Simulation summary

Li2VO6P (Pna2_1) was studied in r²SCAN, where its vibrational contribution to the free energy at 50 K equals 87 meV atom⁻¹, its vibrational contribution to the free energy at 100 K equals 86 meV atom⁻¹, its vibrational contribution to the free energy at 200 K equals 79 meV atom⁻¹, its vibrational contribution to the free energy at 298 K equals 67 meV atom⁻¹, its vibrational contribution to the free energy at 600 K equals -5 meV atom⁻¹ and its vibrational contribution to the free energy at 1000 K equals -152 meV atom⁻¹.
Within r2SCAN+rVV10, SnSeS (C2/m) is found to have a vibrational contribution to the free energy at 50 K of 31 meV atom⁻¹, a vibrational contribution to the free energy at 100 K of 27 meV atom⁻¹, a vibrational contribution to the free energy at 200 K of 8 meV atom⁻¹, a vibrational contribution to the free energy at 298 K of -22 meV atom⁻¹, a vibrational contribution to the free energy at 600 K of -158 meV atom⁻¹ and a vibrational contribution to the free energy at 1000 K of -396 meV atom⁻¹.